First-principles data

Within r²SCAN, a S atom occupying a P lattice site (SP) (next to 3 Nb and 3 Ti) in TiNb3C2P2 in P3m1 (1 out of 8) is found to have a substitution energy of -0.58 eV.